Simulation summary

Formula  Symmetry  Case  Functional  Remark  Result
tin vanadium sulfide SnVS3  Pnma  -  r²SCAN+rVV10  metallic, and in good metals electrons carry most of the heat  B/G 1.79; longitudinal sound velocity vL 4.02 km/s; shear-wave speed cs 2.27 km/s; Debye sound velocity vD 2.53 km/s; ΘD 277 K; amorphous limit of the lattice thermal conductivity 0.64 W/(m K)
Ba-Pd-Zn-Ga compound Ba2Pd3ZnGa4  P-4m2  -  DFT-r2SCAN  -  spectral extent of optical hyperbolicity 0.00 eV; ⟨ε2^inter⟩ (800–2500 nm) 39
Sr2Mg7  R-3m  -  DFT-r2SCAN  -  optical reflectivity R at 450 nm 70 %; optical reflectivity R at 550 nm 74 %; optical reflectivity R at 633 nm 74 %; optical reflectivity R at 650 nm 74 %
titanium gallium antimonide Ti10Ga3Sb3  P-62m  -  DFT-r2SCAN  -  volume-normalized absorption cross section of a small nanosphere in water (400–700 nm) 17 μm²/μm³; volume-normalized absorption cross section of a small nanosphere in water (700–1350 nm) 4.5 μm²/μm³
Y3MgRh8  R3m  -  DFT-r2SCAN  -  mean atomic volume 17.2 Å^3/atom
Mn3CP  Cmcm  -  DFT-r2SCAN  -  density of electronic states at εF 0.42 per eV per atom
cesium copper nickel chloride CsCu2NiCl8  P-3  -  r²SCAN+U+rVV10  -  NN Cu–Cl separation 2.18 Å; NN Ni–Cl separation 2.38 Å; NN Cs–Cl separation 3.57 Å
barium tin phosphide Ba5Sn2P6  Pbam  -  r²SCAN+rVV10  -  incompressibility 43 GPa
C18H14BrNO2  P-1  -  r²SCAN+rVV10  -  principal component of the electric field gradient at the nitrogen site -7.95 ×10²¹ V/m²; quadrupole asymmetry parameter for nitrogen 0.06; magnitude of the N quadrupole coupling constant 3.93 MHz; highest-frequency N NQR line 3.01 MHz; principal component of the electric field gradient at the bromine site 73.0 ×10²¹ V/m²; quadrupole asymmetry parameter for bromine 0.10
Ag-In-Al compound Ag2InAl  P4/mmm  -  DFT-r2SCAN  -  principal component of the electric field gradient at the aluminum site -0.57 ×10²¹ V/m²; quadrupole asymmetry parameter for aluminum 0.00; magnitude of the Al quadrupole coupling constant 2.02 MHz; highest-frequency Al NQR line 0.605 MHz
Sc6InAs2Se3  C2/m  -  DFT-r2SCAN  -  NN Sc–As separation 2.69 Å; NN Sc–Se separation 2.70 Å; NN Sc–In separation 2.83 Å
BaPtCd2  Cmcm  -  DFT-r2SCAN  -  electronic density of states N(EF) with SO coupling 0.50 per eV per atom
barium gold tin antimonide Ba2Au3Sn4Sb  P-4m2  Sb-121 Mossbauer data  DFT-r2SCAN  -  Sb isomer shift relative to InSb -1.93 mm/s; signed quadrupole coupling constant (QCC) of Sb 7.93 mm/s; principal component of the electric field gradient at the antimony site -18.1 ×10²¹ V/m²; quadrupole asymmetry parameter for antimony 0.00
YMgFe  Cmcm  -  DFT-r2SCAN  -  mean Bader atomic volume of yttrium 18.2 Å3; mean Bader atomic volume of magnesium 22.9 Å3; mean Bader atomic volume of iron 26.2 Å3
CsH3P2O7·H2O  P-1  -  DFT-r2SCAN  -  elastic stiffness constant C45 0.5 GPa; elastic stiffness constant C46 -1.1 GPa; elastic stiffness constant C56 -1.0 GPa
Ca-La-Zn compound CaLaZn10  Pmmm  -  DFT-r2SCAN  -  incompressibility 77 GPa
AsOCl  C2  -  r²SCAN+rVV10  -  mean atomic volume 21.4 Å^3/atom
thallium plutonium zirconium sulfide Tl4Pu3ZrS8  R-3m  -  r²SCAN+rVV10  -  mean Bader charge on thallium atoms 0.60 e; mean Bader charge on plutonium atoms 1.72 e; mean Bader charge on zirconium atoms 2.12 e; mean Bader charge on sulfur atoms -1.21 e
Zr-Ag-Zn compound ZrAgZn2  Cmcm  -  DFT-r2SCAN  -  Zr 4d electron count per atom (filled states) 3.5; normalized first moment of the occupied Zr 4d projected density of states about EF -1.59 eV; Ag 4d electron count per atom (filled states) 9.7; normalized first moment of the occupied Ag 4d projected density of states about EF -5.31 eV; Zn 3d electron count per atom (filled states) 10; normalized first moment of the occupied Zn 3d projected density of states about EF -7.29 eV
Hf-Pd-Pt compound Hf3PdPt12  P4/mmm  -  DFT-r2SCAN  -  mean Bader atomic volume of hafnium 11.2 Å3; mean Bader atomic volume of palladium 14.3 Å3; mean Bader atomic volume of platinum 17.2 Å3
scandium zinc gallium germanide ScZnGaGe  Pmmm  -  DFT-r2SCAN  -  Sc 3d electron count per atom (filled states) 2.2; normalized first moment of the occupied Sc 3d projected density of states about EF -2.39 eV; Zn 3d electron count per atom (filled states) 9.9; normalized first moment of the occupied Zn 3d projected density of states about EF -7.76 eV; Ga 4s electron count per atom (filled states) 1.3; normalized first moment of the occupied Ga 4s projected density of states about EF -6.50 eV
In2Ta2NbSe6  R32  -  DFT-r2SCAN  -  interband part of Im ε(ω) at a photon energy of 3 eV 11; interband part of Im ε(ω) at a photon energy of 5 eV 9.8
gadolinium osmium bromide Gd4OsBr4  C2/c  -  r²SCAN+rVV10 shifted to the HSE06 gap  -  n∞ 3.03; clamped-ion dielectric permittivity ε(∞) 9.21; n(589 nm) 3.10; static electronic birefringence 0.240; birefringence Δn at 589 nm 0.239; direct absorption onset at α = 1 μm⁻¹ 1.00 eV
Sc-Ru-Cu compound Sc8RuCu2  C2/m  -  DFT-r2SCAN  -  mean atomic volume 20.2 Å^3/atom